DFT-PBEsol gives Pb4Cd2Se3S3 (Pmmn, no. 59) ((2,2) superlattice) a cell volume per atom of 25.1 Å3/atom.
TPSS predicts that post-perovskite calcium tin oxide has an electron effective mass of 0.32 m_0.